| Crystal | Symmetry | System | Functional | Remark | Result |
|---|---|---|---|---|---|
| α-quartz silicon dioxide | P3₂21 | N_O–Liᵢ complex, in its lowest form at each charge | DFT-HSE06 | the supercell may bias an open shell's anisotropy; not checked against measurements | defect level E(+1/0) − Ev, hydrostatic strain with ΔV/V₀ = -1.5% 2.315 eV; defect level E(+1/0) − Ev, hydrostatic strain with ΔV/V₀ = +1.5% 2.281 eV; thermodynamic transition level ε(+1/0) relative to the valence band maximum under -2% biaxial strain in the (001) plane 2.350 eV; thermodynamic transition level ε(+1/0) relative to the valence band maximum under +2% biaxial strain in the (001) plane 2.220 eV; Fermi level above EV at which the stable charge state changes between +1 and 0, for the lowest-energy defect orientation at -1% strain under uniaxial stress along [100] 2.315 eV; Fermi level above EV at which the stable charge state changes between +1 and 0, for the lowest-energy defect orientation at +1% strain under uniaxial stress along [100] 2.274 eV |
| ZnSe (F-43m) with Al on 3.12% of the Zn sites (6.9×10²⁰ cm⁻³) | - | periodic array of neutral dopants, at the undoped r2SCAN lattice, no spin-orbit coupling | TASK on r²SCAN geometries | the same calculation in HSE06 missed its lab check; the sampled k-points may miss some valleys | increase in the absorption threshold energy on adding the same number of electrons to the undoped host in jellium 1.122 eV; optical mass m_opt with the donors replaced by host atoms and jellium at the same free-electron count 0.409 mₑ; unscreened ωp of the jellium-compensated pristine host at equal electron concentration 1.52 eV |
| zinc-blende indium(III) phosphide | - | S_P–V_P complex, charge +1, spin 1/2, about C1 symmetry, nucleus: In with 2 P at 2.63 to 2.71 Å and 2 In at 3.22 to 3.23 Å, 3.22 Å from the atom with the most spin | r²SCAN on HSE06 geometries | this charge is never the stable one; the isotropic part lacks core polarization; in a test radical the isotropic part was over 25% off the all-electron value | Fermi contact hyperfine parameter a of ¹¹⁵In -300 MHz; ¹¹⁵In anisotropic HF coupling A_aniso (A∥ = A_iso + 2A_aniso) 62.1 MHz |
| Mo(110) covered by half a monolayer of O in 3-fold hollow sites with (2×1) periodicity | - | band of the bend of SH bonded to three Mo (the lower in wavenumber of 2 such; one mode per cell) at the reacting site after the step H2S → SH* + H* (H2S dissociates at a bond to H), 1.1 nm² cell | DFT-PBEsol | such values missed their lab check in r2SCAN+rVV10; the product may have lower forms | band position (harmonic approximation) 453 cm-1 |
| Sb substituting for W in amorphous Ta₄₀W₃₅Si₂₅ | - | mean over sites | RPBE on r²SCAN geometries | not checked against measurements; a learned potential made the glass; some hops end in hardly any well; only 1 site gave a value; sites were chosen for an easy hop of the host's atom | hopping barrier to a neighbouring vacant W site 0.79 eV; ΔEa vs W self-diffusion, vacancy hop (barrier difference − binding) -2.07 eV |
| amorphous In-Ga-O with In:Ga = 2:1 | - | O atom (bonded to 4 In; 3.31 Å from the defect) at an O vacancy (charge +2; the missing O was bonded to 3 In; nearest metals In at 2.2 Å, In at 2.3 Å, In at 2.5 Å, In at 3.4 Å and In at 3.4 Å) | HSE06 on r²SCAN geometries | such values missed their lab check; a learned potential made the glass; the sign means little, as η is near 1 | ¹⁷O quadrupole coupling constant (C_Q) 3.12 MHz |
| hydroxylated monoclinic HfO₂(1̄11) surface (2.3 terminal OH/nm², 2.3 bridging OH/nm²) | - | surface Hf atom (bonded to 6 O, and to N of the adsorbate; 1.8 Å below the adsorbate-free surface's top heavy atom) beside intact adsorbed SiH3(NEt2), coverage 0.76 per nm² | HSE06 ΔSCF on r²SCAN+rVV10 geometries | its lab check passed, but had no case like this; less sure for a transition metal in a compound | Hf 4f7/2 core-level shift with respect to the substrate line 0.11 eV |
| bare β-Mo2N(001) | - | ordered monolayer of the carboxylic acid C19H38O2 (R-COOH → RCOO* + ½ H2, R = octadecyl) | r²SCAN+rVV10 on rev-vdW-DF2 geometries | not checked against measurements; r2SCAN+rVV10's magnetism here may be an artefact; the uncoated surface has a lower, rebuilt form; a small difference, which magnifies errors | energy change per molecule added on taking the packing density from 3.69 to 5.54 per nm² (negative if energy is released) -4.2 eV |
| amorphous Ta2O5 with 4.7 OH per nm² | - | C atom (in C12H29N3Ta; bonded to N and 3 C) of the adsorbed product of the step O-H* + Ta(NtBu)(NEt2)3 → O-Ta(NtBu)(NEt2)2* + HNEt2, coverage 0.79 per nm² | r²SCAN ΔSCF on r²SCAN+rVV10 geometries | not checked against measurements; one small patch, and a learned potential made the glass; the surface is metastable, as it has a lower form; the product may have lower forms | core-level C 1s binding-energy shift (relative to C bonded to N and 3 C in gaseous Ta(NtBu)(NEt2)3) -0.96 eV; initial-state part of the C 1s shift (relative to C bonded to N and 3 C in gaseous Ta(NtBu)(NEt2)3) -0.12 eV; final-state (screening) part of the C 1s shift (relative to C bonded to N and 3 C in gaseous Ta(NtBu)(NEt2)3) -0.84 eV |
| polar o-phase (Pca21) HfO₂ (010) film with 6 layers of metal ions and vacuum on both sides | - | polar axis c, 2×1 cell, bare, doped with 1 Si for Hf per 53 Å² cell, dopants in the outermost cation layer at the face with the higher vacuum level before doping | one-shot HSE06 on r²SCAN+rVV10 orbitals and geometries | not checked against measurements; the k-mesh can miss a band edge | IP at the higher-vacuum-level face (pre-doping) 8.75 eV; IP (face with the lower vacuum level prior to doping) 8.89 eV; EA, face with the higher undoped vacuum level 3.18 eV; electron affinity at the face with the lower vacuum level before doping 3.32 eV; theoretical electronic band gap (counting any surface states) 5.58 eV |
| reaction Ru(dmbd)(CO)* → Ru(dmbd)* + CO* on Al/Ru-terminated RuAl(110) | - | dmbd: 2,3-dimethylbutadiene | rev-vdW-DF2 | this method missed its lab check | energy barrier for the surface reaction from the adsorbed initial state 0.34 eV |
| sulfur-doped BAs (F-43m) with a dopant concentration of 5.7×10²⁰ atoms/cm³ (1.56% of the arsenic replaced) | - | periodic array of neutral dopants, at the undoped r2SCAN lattice, no spin-orbit coupling | DFT-r2SCAN | not checked against measurements | root-mean-square matrix element for electron scattering by dopants, multiplied by the cell volume, at wavevector transfer 0.66 Å⁻¹ and 0.01 eV from the band edge 17 eV Å³ |
| Mo/o-ZrO₂/Mo stack in short circuit ((001)-oriented Pca2_1 film, (110)-oriented metal) | - | 8 cation planes thick, bcc Mo strained to fit the film, abrupt single-domain model, polarization counted from cubic fluorite, with 1/2 O removed for each outermost cation at its top interface, polarized toward the top interface | RPBE on r²SCAN+rVV10 geometries | the same calculation in HSE06 missed its lab check | n-type Schottky barrier with polarisation pointing away from the interface 1.21 eV; Φn (P pointing toward the interface) 0.90 eV; hole barrier Φh at the interface with negative bound polarization charge 2.76 eV; Φp (P pointing toward the interface) 3.06 eV |
| single Pb atom on freestanding 1H-WSe₂ monolayer with two adjacent Se column vacancies (four Se atoms missing) | - | - | rev-vdW-DF2 on r²SCAN+rVV10 geometries | not checked against measurements; leaving the opening costs more | penetration barrier through the sheet from the landing site 2.28 eV |
| rs-AlN with 8.33 cation% Be and 8.33 cation% Ti | - | stress-free, one quasi-random Al40Be4Ti4N48 cell | DFT-PBEsol | the same calculation in HSE06 missed its lab check | theoretical electronic band gap (counting any defect levels) 1.32 eV |
| α-gallium(III) nitride | - | Be_Ga–V_Ga complex, in its lowest form at each charge | DFT-HSE06 | the spin is unsure; not checked against measurements | charge-state -1 relaxation volume, Fermi level pinned to the valence band edge -3.4 Å3; relaxation volume in charge state -1 with the Fermi level at the conduction band minimum -9.5 Å3; slope of defect formation energy vs. (001) biaxial tensile strain, charge state -1, Fermi level at VBM 76 meV/%; minimum ∂E_form/∂ε over orientations, uniaxial tension along [100] with lateral relaxation, charge state -1, Fermi level at Ev 7 meV/%; upper limit over orientations of the formation energy vs. tensile strain slope, uniaxial stress along [100], charge -1, Fermi energy at the valence band edge 40 meV/% |